Q: What does r²SCAN, of the electrons alone, at long wavelengths give for GaVO4 [Pa-3]?
A: The birefringence is 0.000 and the refractive index is 1.776.

Q: What does r²SCANh, of the electrons alone, at long wavelengths give for BaAl2O4 [P-31m]?
A: The birefringence is 0.007 and the refractive index is 1.687.
Experiment gives BaAl2O4 (P63) a refractive index of 1.683 (at 589 nm).

Task: estimate the r²SCAN, of the electrons alone, at long wavelengths result for Cs2LiPO4 [Cmc21].
Answer: birefringence 0.017 and refractive index 1.628

Q: What does PBE0, of the electrons alone, at long wavelengths give for Mg2Ti3O8 [P4332]?
A: The birefringence is 0.000 and the refractive index is 1.974.

Task: estimate the r²SCAN, of the electrons alone, at long wavelengths result for SrSi2O5 [Pnma].
Answer: birefringence 0.021 and refractive index 1.616

Task: estimate the r²SCANh, of the electrons alone, at long wavelengths result for LiGaTiO4 [Imma].
Answer: birefringence 0.196 and refractive index 2.072

Task: estimate the B3LYP, of the electrons alone, at long wavelengths result for SrGe3Se4 [R3m].
Answer: birefringence 0.310 and refractive index 2.893

Task: estimate the HSE06, on the structure from r²SCAN+U, of the electrons alone, at long wavelengths result for Li6Mg3CrGe2O12 [P1].
Answer: birefringence 0.018 and refractive index 1.688

Q: What does HSE06, of the electrons alone, at long wavelengths give for Li2CuTaSe4 [P-42m]?
A: The birefringence is 0.260 and the refractive index is 1.954.

Q: What does HSE06, on the structure from r²SCAN+rVV10, of the electrons alone, at long wavelengths give for MgMnS2 [Pmn21]?
A: The birefringence is 0.024 and the refractive index is 2.053.

Q: What does r²SCAN, of the electrons alone, at long wavelengths give for Li2Cd3Te4 [P-43m]?
A: The birefringence is 0.000 and the refractive index is 2.543.

Q: What does PBE0, of the electrons alone, at long wavelengths give for CsReO4 [P213]?
A: The birefringence is 0.000 and the refractive index is 1.499.